harmonic transition-state theory on rev-vdW-DF2 run on reaction Rh(CH2CHCHCH2)(Cp)* → Rh(CH2CHCHCH)(Cp)* + H* on Rh(111) precovered with 12.7 H per nm², 1.57 nm² cell (remark: this method missed its lab check on clean surfaces' barriers; an adsorbate's ring lies on the surface, and has nearly left its metal; an adsorbed state may be short-lived; may be too fast, as any rise to the separated fragments isn't counted) finished: log10 of the forward rate constant in s⁻¹ (200 °C) = 2.3, log10 of the forward rate constant in s⁻¹ (300 °C) = 4.1, log10 of the forward rate constant in s⁻¹ (400 °C) = 5.4
harmonic transition-state theory on rev-vdW-DF2 run on (CH₃)₂NNH₂* → CH₃N(CH₂)NH₂* + H* on Ru(0001) precovered with 2.0 CH₂CHCHCH₂/nm², 1.02 nm² cell (remark: this method missed its lab check on clean surfaces' barriers; may be too fast, as any rise to the separated fragments isn't counted) finished: log10 of the forward rate constant in s⁻¹ (200 °C) = 7.9, log10 of the forward rate constant in s⁻¹ (300 °C) = 8.7, log10 of the forward rate constant in s⁻¹ (400 °C) = 9.3
harmonic transition-state theory on RPBE//rev-vdW-DF2 run on (CH₃)₂NNH₂* → CH₃N(CH₂)NH₂* + H* on Mo(110) precovered with 10.7 CO/nm², 1.12 nm² cell (remark: the barrier may be too high, as the path starts above the reactants' lowest state; may be too fast, as any rise to the separated fragments isn't counted; further bonds break past the saddle; the reactant is unbound in this method, so this means little) finished: log10 of the forward rate constant in s⁻¹ (200 °C) = 8.7, log10 of the forward rate constant in s⁻¹ (300 °C) = 9.6, log10 of the forward rate constant in s⁻¹ (400 °C) = 10.2